tetragonal Cu1 Ga2 Pt1 Sr1 in P4/nmm, tetragonal was studied in r2SCAN, where its formation energy from the elements equals -0.65 eV atom⁻¹.
A nanosheet of orthorhombic Se5 Zr1 in Cmcm, orthorhombic (1 layer) was studied in vdW-DF2, where its formation energy from the elements equals -0.60 eV atom⁻¹.
orthorhombic Nb1 O8 Ti1 W2 in Cmm2, orthorhombic was studied in PBEsol, where its formation energy from the elements equals -2.40 eV atom⁻¹.
tetragonal Ag4 Br1 Cl2 I1 in I-4, tetragonal was studied in PBEsol, where its formation energy from the elements equals -0.38 eV atom⁻¹.
Ag2CdP2S6 in C2/c was studied in rVV10, where its formation energy from the elements equals -0.39 eV atom⁻¹.
monoclinic Ni2 Ti3 Zr2 in C2/m, monoclinic was studied in PBEsol, where its formation energy from the elements equals -0.23 eV atom⁻¹.
Within HSE06, tetragonal Co1 La1 Si3 in I4mm, tetragonal (remark: doubtful: it includes the strain energy of another functional's geometry) is found to have a formation energy from the elements of -0.60 eV atom⁻¹.
Within PBEsol, orthorhombic Ba1 Bi2 Hg1 Sr1 in Cmc21, orthorhombic is found to have a formation energy from the elements of -0.77 eV atom⁻¹.
trigonal Ba1 Ge1 In1 in P3m1, trigonal was studied in mBEEF (remark: doubtful: it includes the strain energy of another functional's geometry), where its formation energy from the elements equals -0.54 eV atom⁻¹.
tetragonal Al3 Ti2 in I4/mmm, tetragonal was studied in PBEsol, where its formation energy from the elements equals -0.15 eV atom⁻¹.
Within HSE06, rhombohedral Ge2 Sb4 Se3 Te5 in R3m, rhombohedral (remark: doubtful: it includes the strain energy of another functional's geometry) is found to have a formation energy from the elements of -0.10 eV atom⁻¹.
Within WC, wurtzite-stannite Cu2HgGeS4 in Pmn21 (remark: doubtful: it includes the strain energy of another functional's geometry) is found to have a formation energy from the elements of -0.41 eV atom⁻¹.
monoclinic Bi1 In3 Se6 in P21/m, monoclinic was studied in LDA (remark: doubtful: it includes the strain energy of another functional's geometry), where its formation energy from the elements equals -0.43 eV atom⁻¹.
Within HSE06, hexagonal As1 Cu1 Mg1 in P63mc, hexagonal (remark: doubtful: it includes the strain energy of another functional's geometry) is found to have a formation energy from the elements of -0.44 eV atom⁻¹.
monoclinic Al3 Ni6 Tl1 Y2 in C2/m, monoclinic was studied in PBEsol, where its formation energy from the elements equals -0.46 eV atom⁻¹.
Within r2SCAN, a sheet of MnCr2O8 in P-3 (1 layer) (remark: doubtful: it includes the strain energy of another functional's geometry) is found to have a formation energy from the elements of -1.72 eV atom⁻¹.
Within PET-OMAD-S (machine-learned potential), monoclinic Br5 Cs2 I1 Pb2 in Cm, monoclinic is found to have a formation energy from the elements of -1.37 eV atom⁻¹.
HfRuPdGa in I-4m2 was studied in HSE06 (remark: doubtful: it includes the strain energy of another functional's geometry), where its formation energy from the elements equals -0.83 eV atom⁻¹.
monoclinic Ni1 Pt1 Si2 in P21/m, monoclinic was studied in SevenNet-0 (machine-learned potential), where its formation energy from the elements equals -0.60 eV atom⁻¹.
Within r2SCAN, BaGdO2 in R-3m is found to have a formation energy from the elements of -3.00 eV atom⁻¹.
Within r2SCAN, Ga3AlN2P2 in R3m is found to have a formation energy from the elements of -0.39 eV atom⁻¹.
Within MACE-MPA-0 (machine-learned potential), orthorhombic Ir3 Pt3 Rh2 in C222, orthorhombic is found to have a formation energy from the elements of 0.02 eV atom⁻¹.
SrAg2TeS in Cmcm was studied in AM05 (remark: doubtful: it includes the strain energy of another functional's geometry), where its formation energy from the elements equals -0.69 eV atom⁻¹.
rhombohedral S1 Sc2 Te1 in R3m, rhombohedral was studied in PBEsol, where its formation energy from the elements equals -1.63 eV atom⁻¹.